DFT results

[r²SCAN ΔSCF on r²SCAN+rVV10 geometries] adsorbate-free Ni (111) facet, surface Ni atom (bonded to 12 Ni; 2.0 Å below the surface's top heavy atom; one of 16 alike) (remark: about the mean of a spin-split line): core-level Ni 2p3/2 binding-energy shift (relative to the substrate's own line) = -0.09 eV, initial-state part of the Ni 2p3/2 shift (relative to the substrate's own line) = 0.05 eV, final-state (screening) part of the Ni 2p3/2 shift (relative to the substrate's own line) = -0.14 eV
[B2GP-PLYP-D3(BJ)//ωB97X-D3(BJ)] gaseous Mo(CO)6, name: hexacarbonylmolybdenum (remark: not checked against measurements): adiabatic electron affinity = 0.37 eV, anion vertical detachment energy = 1.24 eV
[LAK on r²SCAN geometries] amorphous InGaZnO_x (In/Ga/Zn molar ratio 1/2/1), Zn atom (neighbours O at 1.92, 1.93, 1.94 and 1.99 Å; nearest metal Ga at 3.01 Å; 4.82 Å from the defect) at an O vacancy (charge +1; the missing O was bonded to 2 Ga and 1 Zn; nearest metals Zn at 1.8 Å, Ga at 1.9 Å, Ga at 2.3 Å, Ga at 2.9 Å and Ga at 3.6 Å) (remark: not checked against measurements; a learned potential made the glass; the isotropic part lacks core polarization; this form is never the stable one in HSE06): isotropic ⁶⁷Zn hyperfine coupling = 11.2 MHz, principal ⁶⁷Zn hyperfine value (smallest in size) = 10.0 MHz, principal ⁶⁷Zn hyperfine value (middle in size) = 10.6 MHz, principal ⁶⁷Zn hyperfine value (largest in size) = 13.1 MHz
[CCSD(T)//ωB97X-D3(BJ)] appearance of Br⁺ from gaseous AsClBr under electron impact (co-products: AsCl + 2 e⁻) (remark: not checked against measurements): thermochemical threshold energy at 0 K = 14.19 eV
[DD-PBE0] Cl interstitial in low-density amorphous InGaZnO₄ (5.24 g/cm³), at a site where it rests at charge -1 as a chloride ion, with Cl bonded to Zn at 2.31 Å, Zn at 2.36 Å, Fermi level at the conduction band minimum, against ½Cl2 (remark: a learned potential made the glass; not checked against measurements; one site in one model): formation energy (charge -1) = -2.15 eV
[hybrid DFT (HSE06)] oxygen-vacancy–nitrogen complex near the interface of an amorphous HfO₂ film on amorphous InGaZn₄O₇, 0.9 Å into the amorphous InGaZn4O7 from interface 2 (remark: one site in one model): net spin moment (charge state +1) = 0.00 μB, length of the N atom's shortest bond, to O (charge state +1) = 1.471 Å, intrinsic atomic orbital (IAO) charge of the N atom (charge state +1) = -0.89 e
[r²SCAN on HSE06 geometries] beta-trisilicon tetranitride [P6₃/m], iron in an interstitial position, charge -2, spin 1, about Cs symmetry, nucleus: Si with 4 N at 1.71 to 1.74 Å, 3.69 Å from the atom with the most spin, mean of 2 alike (remark: the isotropic part lacks core polarization): isotropic ²⁹Si hyperfine coupling a = 7.25 MHz, axial ²⁹Si hyperfine coupling b (A∥ = a + 2b) = -0.37 MHz
[DFT (r2SCAN)] cubic elemental rhodium [Fm3̄m], substitutional nickel impurity (remark: not checked against measurements): solution energy (against bulk Ni) = 0.25 eV
[transition-state theory on rev-vdW-DF2//r²SCAN+rVV10] bare Ru(0001), reaction [C5H9O2]* + HfCl4 → Cl* + [C5H9O2]HfCl3* at a full inhibitor layer of pivalic acid (bound by tBuCOOH → C5H9O2* + ½ H2; 3.8 per nm²), 1.57 nm² cell, gas at 10 Pa (remark: not checked against measurements; from a constrained structure, not a true saddle; the top may be a constrained point on the way into the layer; with estimated vibrations): log10 of the rate constant of the reaction from the adsorbed state in s⁻¹ (250 °C) = 1.6
[r²SCAN+rVV10//rev-vdW-DF2] reaction 3 IrCl(CO)3(g) + 13/6 Si3H8(g) → Ir3Si5(s) + 3/2 SiCl2(g) + 9 CO(g) + 26/3 H2(g) (remark: this method missed its lab check, putting depositions too far uphill): electronic reaction energy = -0.36 eV, reaction free energy with each gas at 1 bar (200 °C) = -8.99 eV, reaction free energy with each gas at 1 bar (300 °C) = -10.59 eV, reaction free energy with each gas at 1 bar (400 °C) = -12.20 eV
[r²SCAN+rVV10//rev-vdW-DF2] reaction HCl* → Cl* + H* on Si-terminated C54-TiSi2(111) precovered with 7.3 Cl per nm², 1.36 nm² cell (remark: the same calculation in rev-vdW-DF2 missed its lab check on clean surfaces' barriers; the surface itself rearranges; an adsorbed state may be short-lived; the layer has a lower arrangement that the search missed; counts from the reactant's rearranged layer; the top may be too high, as its layer is in a higher form than the reactant's; may include a further rebuilding of the surface): reverse activation barrier from the separately adsorbed products = 1.36 eV
[PBE0-D3(BJ)//ωB97X-D3(BJ)] gas-phase dissociation AlMe2Ph → AlMe2 + Ph (remark: not checked against measurements): bond dissociation energy at 0 K = 3.84 eV
[rev-vdW-DF2] cyclo[C(CHCH₂)CHCHCHCH]* -> cyclo[C(CHCH)CHCHCHCH]* + H* on Al-terminated RuAl(100) (remark: this method missed its lab check): activation barrier from the adsorbed reactant = 1.33 eV
[TASK on r²SCAN+rVV10 geometries] polar Pca2_1 Hf₀.₅Zr₀.₅O₂(001) slab between the (110) faces of two tungsten electrodes shorted together, 8 cation planes thick, ordered alloy, bcc W strained to fit the film, abrupt single-domain model, polarization counted from cubic fluorite, with Nb in place of all the outermost cations and 1/2 O added for each outermost cation at its top interface, polarized away from the top interface (remark: the same calculation in HSE06 missed its lab check): electron barrier (interface that the polarization points away from) = 2.07 eV, electron barrier (interface that the polarization points toward) = 2.29 eV, hole barrier (interface that the polarization points away from) = 3.29 eV, hole barrier (interface that the polarization points toward) = 3.07 eV
[ωB97M-V//ωB97X-D3(BJ)] gas-phase dissociative electron attachment e⁻ + SiH3(nPr) → SiH3⁻ + nPr (remark: not checked against measurements): thermochemical threshold energy at 0 K = 2.19 eV
[optB88-vdW on rev-vdW-DF2 geometries] bare Co(0001), ordered monolayer of the carboxylic acid C12H24O2 (R-COOH → RCOO* + ½ H2, R = undecyl), 3.81 molecules per nm², 1 per cell (remark: not checked against measurements): reaction energy per molecule (from the uncoated surface and the gas, negative if favourable) = -2.32 eV
[HSE06-D3(BJ)//r²SCAN+rVV10] amorphous SiO₂ with a surface Si-CH₃ density of 4.1 nm⁻², etch step (*O)3Si(CH3) + HF(g) + H2O(g) → (*O)3SiF + CH4(g) + H2O(g) (HF replacing CH3, with H2O as the proton's relay), at the Si that starts bonded to O at 1.61, O at 1.64, O at 1.66 and C at 1.84 Å, whose 1.84 Å bond breaks, 1.45 nm² cell (remark: may include the release of crowding strain; one patch of a glass that a learned potential made; one site of one small amorphous model): calculated gap of the thin slab with its surface states (after the step, with any gaseous product gone) = 6.85 eV, highest occupied level of the slab (after the step, with any gaseous product gone, relative to vacuum) = -8.07 eV, lowest unoccupied level of the slab (after the step, with any gaseous product gone, relative to vacuum) = -1.22 eV
[PBEsol on HSE06 geometries] monoclinic ordered Hf₀.₅Zr₀.₅O₂ [Pc], nitrogen in an interstitial position, polar orthorhombic phase, Hf and Zr in alternate (001) planes, charge 0, spin 1/2, about C1 symmetry, nucleus: Zr with 7 O at 2.03 to 2.27 Å, 4.58 Å from the atom with the most spin (remark: the isotropic part is numerically unsure by about 3 MHz; the isotropic part lacks core polarization): isotropic ⁹¹Zr hyperfine coupling a = -7.11 MHz
[DFT (r2SCAN)] amorphous InGaZnO_x (In/Ga/Zn molar ratio 3/2/1), In atom (neighbours O at 2.10, 2.12, 2.12, 2.17 and 2.19 Å; nearest metal Ga at 3.00 Å; 3.94 Å from the defect) at an O vacancy (charge +1; the missing O was bonded to 1 In, 1 Ga and 2 Zn; nearest metals Ga at 1.9 Å, Zn at 2.2 Å, Zn at 2.2 Å, In at 2.4 Å and In at 3.5 Å) (remark: a learned potential made the glass; it may ionize in a larger cell; this form is never the stable one in HSE06): net s spin on the atom (in its PAW sphere) = 0.004 electrons, net p spin on the atom (in its PAW sphere) = 0.001 electrons, net d spin on the atom (in its PAW sphere) = 0.001 electrons
[r²SCAN+rVV10] tetragonal (P42/nmc) ZrO2 with Er on 18.8% of the cation sites and compensating vacancies on 4.69% of the O sites, stress-free, one quasi-random Zr26Er6O61 cell (remark: nearer to cubic than to tetragonal): volume per cation site = 33.91 Å³
[hybrid DFT (HSE06)] rutile tin(IV) oxide, silicon replacing tin, charge +1, spin 1/2, about C2v symmetry, nucleus: Sn with 6 O at 2.06 to 2.11 Å, 4.85 Å from the atom with the most spin: net spin on the atom (in its Voronoi cell) = 0.000 electrons
[hybrid DFT (HSE06)] W_ad on free-standing ML 2H-MoSe₂ (remark: the same atoms are lower as another defect; such values missed their lab check): transition level above valence band (+2/+1) = -0.30 eV, transition level below conduction band (+2/+1) = 2.27 eV, transition level relative to the vacuum level (+2/+1) = -6.02 eV, transition level above valence band (+1/0) = 0.59 eV, transition level below conduction band (+1/0) = 1.39 eV, transition level relative to the vacuum level (+1/0) = -5.13 eV
[PBE0-D3(BJ)//ωB97X-D3(BJ)] formation of the SnF₃(CO)⁺/F⁻ ion pair in electron collisions with free SnF₄(CO) molecules (remark: not checked against measurements): thermochemical threshold energy at 0 K = 10.10 eV
[transition-state theory on optB88-vdW//r²SCAN+rVV10] a-Ta₂O₅ with a surface OH coverage of 4.7 per nm², reaction Ru(dmbd)(CO)3 → Ru(dmbd)(CO)2* + CO (Ru(dmbd)(CO)3 = tricarbonyl(2,3-dimethylbutadiene)ruthenium), 1.27 nm² cell, gas at 10 Pa (remark: r2SCAN+rVV10 missed its lab check on sticking probabilities; one patch of a glass that a learned potential made; other bonds change too; the slab has a lower form): Arrhenius activation energy of the reaction from the adsorbed state (250 °C) = 1.66 eV, log10 of the rate constant of the reaction from the adsorbed state in s⁻¹ (250 °C) = -2.5, log10 of the reverse rate constant in s⁻¹ (250 °C) = 6.9, log10 of the reaction probability per collision (250 °C) = -9.2